Computed values

formula	symmetry	method	result
Y2Pt2Zn15	R-3m	r2SCAN	elastic constant (C11) 184 GPa; elastic constant (C12) 69.2 GPa; elastic constant (C13) 65.1 GPa; elastic constant (C33) 177 GPa; elastic constant (C44) 33.4 GPa; elastic constant (C14) -2.5 GPa
SnIn5Ca2	Pbam, no. 55	r2SCAN	electrons per atom (filled shells, Sn 5p) 2.9; band centre from the Fermi level (filled shells, Sn 5p) -2.47 eV